Computed values

We ran rev-vdW-DF2 on the band of the in-plane vibration of H bonded to three Ru (mixed with the up-and-down vibration of H bonded to three Ru; the higher in wavenumber of 2 such; 3 modes per cell) at the reacting site before the step SiH2* → SiH* + H* (earlier: SiH4 dissociates at its bond to H, then the fragment gives H to the face) on Ru(0001) with no preadsorbed species (1.0 nm² cell) (remark: such values missed their lab check in r2SCAN+rVV10; one H had left the Si atom beforehand, which the equation doesn't show) and found that its harmonic wavenumber (intensity-weighted mean) is 737 cm-1.
When the band of the rock of CH3 bonded to Al (mixed with the Al-C stretch of CH3 bonded to Al; the higher in wavenumber of 2 such; one mode per cell) at the reacting site after the step AlMe2(OiPr) → AlMe(OiPr)* + Me* on Mo(110) with no preadsorbed species (1.1 nm² cell) is calculated with PBEsol (remark: such values missed their lab check in r2SCAN+rVV10; the product may have lower forms), the harmonic wavenumber is 644 cm-1.
When the band of the bend of OH bonded to two Al (mixed with the symmetric Mo-O stretch of O bonded to two Al and Mo; the 3rd highest in wavenumber of 3 such; 2 modes per cell) at the reacting site after the step O-H* + (O)2MoF4* → (O)3MoF3* + HF (earlier: MoF6 binds at O-H and loses F as HF, then the grafted group loses F as HF to another O-H) on hydroxylated (0001) surface of α-Al2O3 at a bridging OH coverage of 15.3 nm⁻² (1.4 nm² cell) is calculated with PBEsol (remark: such values missed their lab check in r2SCAN+rVV10; the product may have lower forms), the harmonic wavenumber (intensity-weighted mean) is 817 cm-1.
When the band of the Si-O stretch of OH bonded to Si (one mode per cell) at the reacting site after the step Hf-O-H* + Ti(OMe)4 → Hf-O-Ti(OMe)3* + MeOH (earlier: HfCl4 binds at O-H and loses Cl as HCl, then H2O replaces the grafted group's Cl with OH, releasing HCl (three times)) on α-cristobalite SiO2(101) surface with 4.9 single silanol groups per nm² (1.6 nm² cell) is calculated with PBEsol (remark: such values missed their lab check in r2SCAN+rVV10; the product may have lower forms), the harmonic wavenumber is 945 cm-1.
When B on Mg's site next to Li on Mg's site in MgO in Fm-3m (charge 0, Cs symmetry, local vibrational mode: the 3rd highest of 4, mostly of atoms other than the defect's B and Li) is calculated with r2SCAN (remark: its lab check passed, but had no case like this), the harmonic wavenumber is 850 cm-1 and the harmonic wavenumber (¹⁰B in place of ¹¹B at the defect's B) is 852 cm-1.
When the band of the bend of OH bonded to Si (mixed with the Si-O stretch of OH bonded to Si; one mode per cell) at the reacting site after the step H2O(g) → OH* + H* (at the two atoms of one dimer (bare Si and bare Si)) on clean, 2×1-reconstructed (001) face of silicon (2.4 nm² cell) is calculated with rev-vdW-DF2 (remark: the product may have lower forms), the harmonic wavenumber is 773 cm-1.
When the band of the antisymmetric C-H stretch of CH3 bonded to N (the higher in wavenumber of 2 such; one mode per cell) at the reacting site after the step SiMe3(NMe2) → SiMe3* + NMe2* on ZrO2(-111) (monoclinic, clean surface) (1.3 nm² cell) is calculated with PBEsol (remark: such values missed their lab check in r2SCAN+rVV10; the product may have lower forms), the harmonic wavenumber is 2999 cm-1.
When the band of the O-H stretch of OH bonded to Ga and Ti (one mode per cell) at the reacting site after the step O-H* + TiCl4 → O-TiCl3* + HCl on a-InGaZnO4 (6.9 OH/nm²) (1.2 nm² cell) is calculated with PBEsol (remark: such values missed their lab check in r2SCAN+rVV10; one small patch, and a learned potential made the glass; the product may have lower forms), the harmonic wavenumber is 3591 cm-1.
We ran r²SCAN+rVV10 on the band of the skeletal bend at CH bonded to two C and Ru (mixed with the bend of CH bonded to two C and Ru; skeletal bend at Ru bonded to 10 C; the higher in wavenumber of 2 such; one mode per cell) at the reacting site after the step RuCp2 → C10H9Ru* + H* (RuCp2 dissociates at a C-H bond of a ring) on Ir(111), with a quarter layer of O in fcc hollows (2×2) (1.0 nm² cell) (remark: such values missed their lab check in r2SCAN+rVV10; the product may have lower forms) and found that its harmonic wavenumber is 822 cm-1.
We ran RPBE at r²SCAN's lattice on a complex of beryllium incorporated on the silicon sublattice and boron incorporated on the silicon sublattice in 4H-SiC in P6_3mc (4H polytype, charge -1, C1 symmetry, local vibrational mode: the 2nd highest of 3, mostly of atoms other than the defect's B and Be, in a phonon gap) (remark: its lab check passed, but had no case like this) and found that its harmonic wavenumber is 709 cm-1.
We ran PBEsol on the band of the symmetric N-H stretch of NH2 bonded to two Hf (3 modes per cell) at the reacting site before the step N-H* + HfCl4 → N-HfCl3* + HCl on monoclinic HfO2(001) after amination, bearing bridging NH2 at 3.8 nm⁻² and bridging OH at 3.8 nm⁻² (1.1 nm² cell) (remark: such values missed their lab check in r2SCAN+rVV10) and found that its harmonic wavenumber (intensity-weighted mean) is 3397 cm-1.
When a complex of silicon incorporated on the gallium sublattice and lithium incorporated on the gallium sublattice in α-GaN (charge 0, Cs symmetry, local vibrational mode: the 11th highest of 11, in a phonon gap) is calculated with r2SCAN (remark: its lab check passed, but had no case like this), the harmonic wavenumber is 358 cm-1, the harmonic wavenumber (³⁰Si in place of ²⁸Si at the defect's Si) is 357 cm-1, the harmonic wavenumber (⁶Li in place of ⁷Li at the defect's Li) is 370 cm-1 and the harmonic wavenumber (¹⁵N in place of ¹⁴N at an N 1.73 Å from the defect's Si) is 356 cm-1.
We ran RPBE at r²SCAN's lattice on a complex of substitutional tin and substitutional nitrogen in diamond (C) (charge -1, Cs symmetry, local vibrational mode: the only one, an asymmetric C-N-C stretch) and found that its harmonic wavenumber is 1564 cm-1.
We ran PBEsol at r²SCAN's lattice on a complex of aluminum incorporated on the zinc sublattice and silver incorporated on the zinc sublattice in zincite (ZnO) (charge 0, C1 symmetry, local vibrational mode: the 2nd highest of 8) (remark: its lab check passed, but had no case like this) and found that its harmonic wavenumber is 665 cm-1.
When the band of the Si-N stretch of N bonded to two C and Si (mixed with the symmetric N-C stretch of CH3 bonded to N; one mode per cell) at the reacting site after the step SiMe3(NMe2) → SiMe3* + NMe2* on β-Si3N4(0001) with no adsorbed species (1.5 nm² cell) is calculated with PBEsol (remark: such values missed their lab check in r2SCAN+rVV10; the product may have lower forms), the harmonic wavenumber is 703 cm-1.
When the band of the Ge-H stretch of GeH bonded to three Ge (one mode per cell) at the reacting site after the step SiH2Cl2(g) → SiHCl2* + H* (at the two atoms of one dimer (bare Ge and bare Ge)) on clean, 2×1-reconstructed (001) face of germanium (2.6 nm² cell) is calculated with PBEsol (remark: the product may have lower forms), the harmonic wavenumber is 1985 cm-1.